Computed values

Within DFT-r2SCAN, a Zn atom (bonded to 5 O; 2.57 Å from the defect) at interstitial H (charge -1; as a hydroxyl; nearest metals Ga at 2.4 Å, Zn at 2.5 Å, Zn at 2.5 Å, Zn at 2.6 Å and Zn at 3.0 Å) in amorphous gallium zinc oxide with an atomic Ga:Zn ratio of 1:2 (remark: not checked against measurements; a learned potential made the glass; it may ionize in a larger cell; metals trap two of the electrons, and in HSE06 such forms are almost never as stable as charge +1; without the cell's charged background, about 0.2 eV higher per unit of positive charge; with the core hole its sign may differ) is found to have an initial-state contribution to the Zn 1s binding energy shift from the average over Zn atoms in the defect-free film of -0.10 eV and a Zn 1s BE shift (initial state only, same atom, defective minus pristine) of 0.10 eV. The reaction Rh(hfac)3* → Rh(hfac)3(g) at the added Rh atom (originally bonded to 3 Rh) on adatom on Rh(111) (surface area of 1.55 nm² per cell) was studied in RPBE//r²SCAN+rVV10 (remark: not checked against measurements; a state may be metastable; crowded by its periodic images; its electronic state is in doubt; r2SCAN+rVV10's magnetism here may be an artefact), where its energy required for desorption of the etch product equals -1.98 eV.